* cubic CoFeSiW (space group F-43m, No. 216): HSE06 hybrid DFT total magnetic moment per atom 0.73 Bohr magnetons per atom
* orthorhombic AuIrMnPt (space group Pmmm, No. 47): r2SCAN meta-GGA (remark: not the ground state) total magnetic moment per atom 1.14 Bohr magnetons per atom